Computed values

PW6B95-D3(BJ)//ωB97X-D3(BJ) gives the precomplex for the vapor-phase conversion of HfI$_{4}$ and B(OH)(OSiH$_{3}$)$_{2}$ into Hf(OB(OSiH$_{3}$)$_{2}$)I3 and HI (singlet; second reactant: a molecular model of boron's hydroxyl; surface modeled: silica) (remark: not checked against measurements) an enthalpy relative to the separated reactants at 298 K of -62.1 kJ/mol. r2SCAN + Boltzmann transport with a constant mean free path gives orthorhombic LuPtGe (#62) (structure optimized with r2SCAN, axes chosen so that c > a > b) (remark: this method missed its lab check; so anisotropic that a polycrystal's value can lie far from the mean) an ordinary R$_{H}$ at 295 K (H ∥ a, low-field limit, negative if electron-like) of 3.27 ×10⁻¹⁰ m³/C, an ordinary R$_{H}$ at 295 K (H ∥ b, low-field limit, negative if electron-like) of 1.11 ×10⁻¹⁰ m³/C, an ordinary part of the weak-field Hall coefficient at 295 K for H//c (R$_{H}$ < 0 if electron-like) of 2.22 ×10⁻¹⁰ m³/C and a direction-averaged ordinary low-field Hall coefficient R$_{H}$ at 295 K (negative for electrons) of 2.20 ×10⁻¹⁰ m³/C. transition-state theory on r2SCAN-D4//PBE0-D3(BJ) gives the gas-phase reaction TiCp2Cl2 + H2 → TiCp2HCl + HCl (remark: not checked against measurements) a decadic logarithm of the rate per molecule (s⁻¹) at T = 200 °C with 100 Pa of the co-reactant of -10.0, a decadic logarithm of the rate per molecule (s⁻¹) at T = 300 °C with 100 Pa of the co-reactant of -7.6 and a decadic logarithm of the rate per molecule (s⁻¹) at T = 400 °C with 100 Pa of the co-reactant of -5.9. HSE06 ΔSCF on r2SCAN geometries gives a Ga atom (neighbours O at 1.86, 1.86, 1.90, 1.91 and 2.13 Å; nearest metal In at 2.99 Å; 3.01 Å from the defect) at an O vacancy (charge +2; the missing O was bonded to 1 In and 2 Ga; nearest metals Ga at 1.7 Å, Ga at 1.8 Å, In at 2.1 Å, Ga at 3.0 Å and Ga at 3.2 Å) in amorphous ternary oxide containing indium and gallium in a mole ratio of 1 to 1 (remark: not checked against measurements; a learned potential made the glass; without the cell's charged background, about 0.2 eV higher per unit of positive charge) a Ga 2p core-level binding energy shift relative to the Ga average in the defect-free film of -0.71 eV. r2SCAN-D4//PBE0-D3(BJ) gives gaseous TiI a quartet-to-broken-symmetry-doublet energy difference of 59.2 kJ/mol. rev-vdW-DF2 gives the reaction Rh(acac)(cod)(g) + 3/4 AlH3(N(CH3)3)(g) → Rh(s) + 3/4 AlH3(g) + CH2CO(g) + 23/4 C2H4(g) + 3/4 HCN(g) + CO(g) (acac: acetylacetonate, cod: 1,5-cyclooctadiene) (remark: this method missed its lab check, putting depositions too far uphill) a reaction energy without zero-point or thermal corrections of 8.10 eV, a free energy change of the reaction at 200 °C, 1 bar of each gas of 1.19 eV, a free energy change of the reaction at 300 °C, 1 bar of each gas of -0.09 eV and a free energy change of the reaction at 400 °C, 1 bar of each gas of -1.36 eV. HSE06 + Boltzmann transport with a constant mean free path predicts that monoclinic RbTe$_{6}$ (#15) (structure optimized with r2SCAN, axes chosen so that c > a > b) (remark: not checked against measurements; without dispersion, so weakly bound layers or chains may lie too far apart) has a transverse orbital magnetoresistance ratio averaged over three axes for field times mean free path of 100 T nm of 2.2 %, a transverse orbital magnetoresistance ratio averaged over three axes for field times mean free path of 1000 T nm of 110 %, a longitudinal orbital MR ratio [ρ(B) − ρ(0)]/ρ(0) at Bℓ = 100 T nm, three-axis mean of 1.3 % and a longitudinal orbital MR ratio [ρ(B) − ρ(0)]/ρ(0) at Bℓ = 1000 T nm, three-axis mean of 47 %. LC-ωPBE-D3(BJ)/SMD//B3LYP-D4 gives the aqueous cleavage of the Sn-O bond of Sn(OH)2F-OSn(OH)3 (a cluster model of SnO2) by HF (3 further explicit waters, etchant at 1 mol/L, a path on which the metal first binds the new group) (remark: this method missed its lab check; rough, as its top isn't a saddle; the metal has fewer neighbors than in many solids, so may react far more easily than its film; the metal may hold too few waters; ωB97M-V's barriers on metals are below measured ones; forms with a further bridge, which can be much lower, were left out) a maximum Gibbs energy rise from the reactants or any minimum to a later transition state at 25 °C of 58.6 kJ/mol and a log₁₀(k$_{TST}$/s⁻¹) per bond (25 °C, [etchant] = 1 M) of 2.5. ωB97X-D3(BJ) gives gaseous CH3CH(CH3)OH a μ of 1.70 D. transition-state theory on rev-vdW-DF2//r2SCAN+rVV10 predicts that bis(2,4-dimethylpentadienyl)ruthenium adsorbed on H-passivated Si(100)-2×1 with each dimer atom bonded to one H (1.18 nm² surface unit cell) (remark: not checked against measurements; crowded by its periodic images) has an Arrhenius parameter E$_{a}$ of molecular desorption at 250 °C of 0.47 eV, a log10 k$_{des}$ (k$_{des}$ in s⁻¹) for desorption of the intact molecule at 150 °C of 11.8 and a log10 k$_{des}$ (k$_{des}$ in s⁻¹) for desorption of the intact molecule at 250 °C of 12.9. PBE0-D3(BJ)//ωB97X-D3(BJ) predicts that the reaction Rh(OH)$_{3}$(g) + e⁻ → Rh(OH)$_{2}$⁺(g) + OH(g) + 2e⁻ (remark: not checked against measurements; a ground state's spin is unsure) has a 0 K thermochemical threshold energy of 11.80 eV. PBEsol ΔSCF on r2SCAN+rVV10 geometries predicts that an N atom (in a molecule with no bond to the surface; bonded to 2 C and Mo; one of 4 alike) of intact adsorbed Mo(NMe2)4 on amorphous SiO$_{2}$ with 4.1 OH groups/nm² (adsorbate coverage of 0.69 per nm²) (remark: its lab check passed, but had no case like this; one small patch, and a learned potential made the glass; the surface is metastable, as it has a lower form; at best metastable, as a reacted form is lower) has an E$_{B}$(N 1s) (adsorbate-free surface E$_{vac}$ = 0, calibrated to one experimental line) of 403.81 eV. HSE06-D3(BJ)//r2SCAN+rVV10 gives the etch step (*N)2(*NH)Zr(NH2) + HF(g) → (*N)2(*NH)ZrF + NH3(g) (HF replacing NH2; Zr in place of the reacting Si atom; the site also has a dative bond to *NH) on NH$_{2}$/NH-terminated β-Si$_{3}$N$_{4}$(0001) (6.0 NH$_{2}$/nm², 6.0 NH/nm²) (1.50 nm² supercell) (remark: r2SCAN+rVV10 missed its lab check on barriers; a barrierless path may exist; a higher saddle may lie on the way; the saddle covers only a later part of the step; the saddle may be that of another motion) an activation energy E$_{a}$ referenced to the path's starting point of 0.25 eV, a transition-state energy minus the sum of the isolated reactant energies of -1.57 eV and a ΔE$_{overall}$ (maximum of later-state minus earlier-state energy, incl. desorption) of 0.48 eV. HSE06 gives an O atom (bonded to 4 Al at 1.82 to 2.03 Å; 2.8 Å into the amorphous Al2O3 from the interface) in a stack of Al$_{2}$O$_{3}$ on (110)-oriented In$_{0.5}$Ga$_{0.5}$As (remark: one small model of the interface; the alloy is an ordered stand-in) a net charge on O from ground-state IAO population analysis of -0.87 e. ωB97M-V//r2SCAN+rVV10 predicts that the reaction Ru(tmm)(CO)3 → Ru(tmm)(CO)2* + CO (Ru(tmm)(CO)3 = tricarbonyl(trimethylenemethane)ruthenium) at a full inhibitor layer of bis(dimethylamino)dimethylsilane (bound by SiMe2(NMe2)2 + H* → SiC4H12N* + C2H7N; 2.3 per nm²) on monoclinic ZrO$_{2}$($\bar{1}$11), hydroxylated (4.5 bridging OH per nm²) (1.33 nm² surface unit cell) (remark: not checked against measurements; from a constrained structure, not a true saddle; the reference layer relaxed to a lower form) has a transition-state level, with the zero of energy at the separated reactants of 5.57 eV, an activation energy from the adsorbed state of 5.99 eV and a ΔE$_{TS}$ = E$_{TS}$(with inhibitor) − E$_{TS}$(without inhibitor), best site on each surface of 4.88 eV. GGA-PBEsol gives calcium- and niobium-codoped wurtzite GaN, with 33.3% and 16.7% of cation sites occupied, respectively (zero external stress, random alloy modelled by one Ga$_{24}$Ca$_{16}$Nb$_{8}$N$_{48}$ SQS) (remark: not checked against measurements) an a of 3.461 angstrom and a lattice parameter c of 5.326 angstrom. CCSD(T)//ωB97X-D3(BJ) gives gaseous ZrCl2 (name: zirconium dichloride) (remark: not a one-electron transition, so may not be a spectrum's first strong band) a vertical ionization energy of 7.57 eV. rev-vdW-DF2 predicts that splitting of chemisorbed SiCl$_{2}$I into adsorbed SiClI and a chlorine adatom on Si-terminated WSi$_{2}$(112) with the tetragonal structure (remark: the saddle has no imaginary mode on a rigid slab) has a transition-state Cl–Si bond length for the bond being broken of 2.49 angstrom, a transition-state net Bader charge of the adsorbate of -0.60 e and a ZPE correction to E$_{a}$,fwd of -0.02 eV. ωB97M-V/SMD//B3LYP-D4 with no outer waters predicts that coordination of the H$_{2}$PO$_{4}$⁻ anion to [Ni(H$_{2}$PO$_{4}$)(H$_{2}$O)$_{5}$]⁺ in water to yield neutral [Ni(H$_{2}$PO$_{4}$)$_{2}$(H$_{2}$O)$_{4}$] and release one H$_{2}$O (ligand, in any protonation state: phosphate) (remark: this method missed its lab check; the method's mean absolute error on like measurements is 8.1 log units) has a log₁₀ K$_{bind}$ (25 °C) of 6.3 and a standard-state reaction Gibbs free energy (25 °C) of -35.9 kJ/mol. rev-vdW-DF2 gives *CH$_{3}$CHCH$_{2}$ → *CH$_{3}$CHCH + *H over Ru(0001) (remark: this method missed its lab check) an activation barrier relative to the adsorbed reactant of 0.24 eV and a transition-state energy relative to the gas-phase reactant of -1.21 eV. ωB97M(2)//PBE0-D3(BJ) gives the gas-phase reaction [In(OEt)]2 → 2 In(OEt) (remark: not checked against measurements) a ΔH$_{diss}$ at 298 K of 159.1 kJ/mol. PBEsol (partly with r2SCAN force constants) + T-matrix and Boltzmann transport gives a vacancy on O's site in ZnInGaO4 (R3m) (ordered model, (1 Ga + 3 In)-coordinated O site, neutral, 1e20 defects/cm³) (remark: the same calculation in r2SCAN missed its lab check; the real, disordered material conducts heat much less well; a lower structure may have been missed; this charge state may not be the stable one) a mean defect-induced phonon scattering rate at 0.5 THz of 0.10 ns⁻¹, a mean defect-induced phonon scattering rate at 1 THz of 1.9 ns⁻¹, a mean defect-induced phonon scattering rate at 1.5 THz of 15 ns⁻¹, a mean defect-induced phonon scattering rate at 2 THz of 180 ns⁻¹, a mean defect-induced phonon scattering rate at 3 THz of 79 ns⁻¹ and a mean defect-induced phonon scattering rate at 4 THz of 66 ns⁻¹. GGA-PBEsol gives B-substituted polar orthorhombic Hf$_{0.5}$Zr$_{0.5}$O$_{2}$ with B on 6.25% of cation sites and 1.56% of the O sites vacant to compensate it (zero external stress, random alloy modelled by one Hf$_{15}$Zr$_{15}$B$_{2}$O$_{63}$ SQS) a tr(ε^S)/3 (static, relative) of 24.0, a clamped static relative permittivity along a (long axis) of 20.1, a static dielectric constant along b at fixed strain of 25.2 and a clamped static relative permittivity along the polar axis c of 26.7. rev-vdW-DF2 predicts that adsorbed CH3CNC(CH2)CH2 on Al-terminated θ-CuAl2(001) has a shortest C-Al distance (adsorbate C, surface Al) of 2.00 angstrom, a shortest N-Al distance (adsorbate N, surface Al) of 1.93 angstrom, a r$_{max}$(C–C), adsorbate-internal bonds of 1.53 angstrom and a maximum C–N bond distance in the adsorbate of 1.49 angstrom.